{"compound": "monoclinic Bi2Sr", "space_group": "P21/m", "method": "DFT-HSE06", "computed VBM–CBM gap [eV]": 0.00}
{"compound": "tetragonal CaCoH5Mg", "space_group": "P4/nmm", "method": "evGW0", "computed VBM–CBM gap [eV]": 0.79}
{"compound": "monoclinic CdLa2O6Zr", "space_group": "P21/c", "method": "DFT-HSE06", "computed VBM–CBM gap [eV]": 5.54}
{"compound": "monoclinic O6P2Zn", "space_group": "C2", "method": "DFT-r2SCAN", "computed VBM–CBM gap [eV]": 5.53}